First-principles data

Formula & Space group & Method & Result \\
\hline
niobium palladium tin silicide Nb4PdSn2Si & I4/mcm, tetragonal & DFT-r2SCAN & volume per atom 17.8 Å3/atom \\
Sr2GaNbO6 & R-3 & r²SCAN+rVV10 & effective hole mass mh* along the direction of largest mass 2.11 mₑ; energy separation between the highest and second-highest valence bands at the VBM k-point 0.47 eV; smallest splitting between the lowest and next conduction bands near the conduction band minimum 0.00 eV; closest approach in energy of the top valence band to the next lower band around the VBM 0.00 eV; abs(Ec↑ − Ec↓) 0.00 eV; abs(Ev↑ − Ev↓) 0.00 eV \\